Computed values

Crystal  System  Theory  Remark  Result
Ga on As's site near the interface of pseudomorphic In0.5Ga0.5As on InP(001)  3.8 Å into the In0.5Ga0.5As from interface 1, at a site bonded to 2 Ga + 2 In  HSE06  one site in one model; one charge is only metastable; this method missed its lab check  defect transition level above the valence band of In0.5Ga0.5As for charge -1 → -2, without lattice relaxation after the transition 0.99 eV; E_rel (q: -1 → -2, after the vertical transition) 0.24 eV; defect transition level above the valence band of In0.5Ga0.5As for charge -2 → -1, without lattice relaxation after the transition 0.53 eV; E_rel (q: -2 → -1, after the vertical transition) 0.22 eV; ΔQ between the relaxed geometries of charge states -1 and -2 3.9 amu^½ Å
In vacancy near the Al2O3/cation-terminated In0.5Ga0.5As(001) interface  9.3 Å into the In0.5Ga0.5As from interface 2, the lower cation-terminated (001) face of In0.5Ga0.5As against Al2O3, at a site bonded to 4 As  HSE06  one site in one model; one charge is only metastable; the defect moves or rebonds away from this site; not converged with the cell's size; this method missed its lab check; includes rebonding  defect transition level above the valence band of In0.5Ga0.5As for charge 0 → +1, without lattice relaxation after the transition 0.23 eV; E_rel (q: 0 → +1, after the vertical transition) 0.46 eV; ΔQ between the relaxed geometries of charge states +1 and 0 8.4 amu^½ Å